vacuum-separated HfO2 (100) slab containing 2 cation planes and constructed from the nonpolar orthorhombic structure (space group Pbcn), orientation given in the axes of a 4.9 × 5.7 × 5.2 Å cell, both faces clean
functional: r2SCAN+rVV10
remark: not checked against measurements; the film left that phase as it relaxed, and what it became depends on the search
excess stress per surface in the direction of the 5.20 Å cell edge (positive values tensile): 0.84 N/m
excess stress per surface transverse to the 5.20 Å cell edge (positive values tensile): 3.14 N/m
magnitude of the shear component of the excess stress per face along the 5.20 Å axis: 5.42 N/m